DFT results

| Compound | Symmetry | Theory | Energy relative to the P3121 phase [meV per atom] |
|---|---|---|---|
| fluorite-type SiO₂ | Fm3̄m | rev-vdW-DF2 | 1136 |